Calculated properties

Within MS-B86bl, a (010) film of Ta5Ru (about 14 Å thick ({110} on the underlying cubic axes), with Hf for the outermost Ta) is found to have a work function of 4.43 eV.
Within HSE06+D3, an ultrathin sheet of I1 S1 Y1 (Pmmn, orthorhombic) (1 layer) is found to have an E_vac − E_CBM of 3.48 eV.
The (0001) surface of Au3Al2 (R-3m) (10.3 Å film) was studied in HISS, where its average DOS within approximately ±0.2 eV of the Fermi level equals 0.292 states/eV per atom.
The neutral scandium vacancy (14-fold site) in Cu2 Ir1 Sc4 Zn1 (R-3m, rhombohedral) (32-atom cell) was studied in DFT (r2SCAN), where its average outward displacement of the defect's nearest neighbors equals -0.004 Å and its maximum host-atom displacement equals 0.179 Å.
Within r2SCAN+rVV10, chromium selenide bromide (P3m1, trigonal) (remark: doubtful) is found to have an electron band mass of 0.91 m₀.
Within DFT (PBEsol), the (10-10) facet of Al3 Pt1 Ti2 (P63/mmc, hexagonal) (8.9 Å film) is found to have a γ_surf of 1.70 J/m^2.
Within PET-MAD-S 1.6 (machine-learned potential), Cs1 Pd1 Rb1 S2 (Imm2, orthorhombic) is found to have a Hill shear modulus of 14.58 GPa, an E_Hill of 38.34 GPa, a VRH Poisson's ratio of 0.315, a longitudinal wave speed cL in a polycrystal of 3.412 km/s, an isotropic aggregate VS of 1.773 km/s and a Debye temperature (elastic) of 194.9 K.
Al2 In2 Se3 Te1 (Pm, monoclinic) was studied in HSE06+D3(BJ), where its heat of formation equals -0.62 eV atom⁻¹.
The neutral aluminum vacancy (site 1 of 3) in Al6 As5 P1 (C2, monoclinic) (48-atom cell) was studied in optPBE-vdW (remark: doubtful: the moment doesn't fit the electron count, so bands are partly filled on this k-mesh), where its net spin magnetic moment per cell equals 1.668 μB and its max. atomic spin moment ms equals 0.207 μB.
Within DFT (r2SCAN), Ag2 Hg1 Se2 Sn1 Te2 (Fmm2, orthorhombic) is found to have an average DOS within approximately ±0.4 eV of the Fermi level of 0.126 states/eV per atom.
Within r2SCAN+SOC, Al16 Ga2 Ir3 Rh15 (C2/m, monoclinic) (far pair) is found to have an average DOS within approximately ±0.4 eV of the Fermi level of 0.331 states/eV per atom.
Magnesium on the palladium site in B2 PdCu (1 in 16) was studied in HISS, where its average DOS within approximately ±0.4 eV of the Fermi level equals 0.184 states/eV per atom.
Neutral interstitial scandium in Sc8 Ta1 (I4/mmm, tetragonal) (27-atom cell) was studied in hybrid DFT (HSE06), where its average DOS within approximately ±0.4 eV of the Fermi level equals 0.872 states/eV per atom.
Ge1 Ti1 Zr1 (P-62m, hexagonal) was studied in DFT (r2SCAN), where its average DOS within approximately ±0.4 eV of the Fermi level equals 0.678 states/eV per atom and its excess enthalpy over a mechanical mixture of P-62m Zr2Ge and P-62m Ti2Ge equals 158.5 meV/atom.
A (101)-cut slab of tantalum diarsenide (about 10 Å thick) was studied in DFT (PBEsol), where its work function equals 4.78 eV.
Within DFT (r2SCAN), a neutral Hf vacancy in HfTa3C4 (I4/mmm) (32-atom cell) is found to have an average outward displacement of the defect's nearest neighbors of 0.015 Å and a maximum host-atom displacement of 0.112 Å.